First-principles data

| Formula | Space group | Functional | Result |
|---|---|---|---|
| ordered MgGa3.75Al0.25 | P4/mmm | r2SCAN | first-neighbor distance r(Ga–Al) 2.87 angstrom; nearest-neighbour spacing d(Ga–Ga) 2.87 angstrom; first-neighbor distance r(Mg–Ga) 2.92 angstrom |
| Mn3Rh3Se8 | R-3m | r2SCAN | first-neighbor distance r(Mn–Se) 2.49 angstrom; first-neighbor distance r(Rh–Se) 2.50 angstrom |
| La4SbP2 | Cmcm | r2SCAN+rVV10 | first-neighbor distance r(La–P) 2.88 angstrom; first-neighbor distance r(La–Sb) 3.20 angstrom |
| La3Cd2Sb3O14 | R-3m | r2SCAN | first-neighbor distance r(Sb–O) 1.95 angstrom; first-neighbor distance r(Cd–O) 2.12 angstrom; first-neighbor distance r(La–O) 2.37 angstrom |